Simulation summary

Crystal, Space group, Functional, Result
Y2SnTe, P4/mmm, r²SCAN, phonon-limited resistivity at room temperature along the most conductive direction (r2SCAN) 23.40 uOhm cm; resistivity anisotropy ρ_max/ρ_min (r2SCAN) 1.1; ρph(77 K) from Ziman's formula with r2SCAN 4.33 uOhm cm; phonon-limited (1/ρ)(dρ/dT) at room temperature from r2SCAN 0.35 % per K; Drude mean free time of electrons at room temperature from the r2SCAN functional 27.8 fs; plasma energy ħω_p (r2SCAN) 2.66 eV
antiperovskite La₃InN, "Pm3̄m, #221", r²SCAN, phonon-limited resistivity at room temperature along the most conductive direction (r2SCAN) 40.19 uOhm cm
LuScMg3Cd3, Pmm2, r²SCAN, phonon-limited resistivity at room temperature along the most conductive direction (r2SCAN) 11.10 uOhm cm; resistivity anisotropy ρ_max/ρ_min (r2SCAN) 1.15; ρph(77 K) from Ziman's formula with r2SCAN 2.20 uOhm cm; phonon-limited (1/ρ)(dρ/dT) at room temperature from r2SCAN 0.354 % per K; electron mean free time in the Drude model at room temperature 18.9 fs; plasma energy ħω_p (r2SCAN) 4.65 eV
CuCdSb, F-43m, r²SCAN, phonon-limited resistivity at room temperature along the most conductive direction (r2SCAN) 15.48 uOhm cm; resistivity anisotropy ρ_max/ρ_min (r2SCAN) 1; ρph(77 K) from Ziman's formula with r2SCAN 3.13 uOhm cm; phonon-limited (1/ρ)(dρ/dT) at room temperature from r2SCAN 0.346 % per K; Drude mean free time of electrons at room temperature from the r2SCAN functional 12.8 fs; plasma energy ħω_p (r2SCAN) 4.97 eV